- AlF3* on Al/Ru-terminated RuAl(110): rev-vdW-DF2 zero-point energy change on adsorption 0.01 eV, net Bader charge on the adsorbate -0.27 e, work function change on adsorption (one adsorbate per 1.01 nm²) 0.87 eV, highest harmonic wavenumber of the adsorbate 817 cm-1